## HfO2/SiO2/Si0.75Ge0.25(001) (channel strained to Si), model's 2 Hf atoms bonded to five O in the amorphous HfO2 in a stack
PBEsol on HSE06 geometries results
remark: atoms' shifts narrowly missed their lab check; one small model of the interface; the alloy is an ordered stand-in; the frozen core made Hf's shifts 21% too large in test molecules
mean initial-state Hf 4f binding-energy shift (relative to the mean line inside the amorphous HfO2): 0.11 eV
lowest initial-state Hf 4f binding-energy shift (relative to the mean line inside the amorphous HfO2): -0.17 eV
highest initial-state Hf 4f binding-energy shift (relative to the mean line inside the amorphous HfO2): 0.39 eV